We ran rev-vdW-DF2 on adsorbed H$_2$O on Ru(10$\bar{1}$5) and found that its shortest interfacial O–Ru bond, adsorbate O to surface Ru is 2.24 Å and its length of the longest O-H bond within the adsorbed species is 0.99 Å.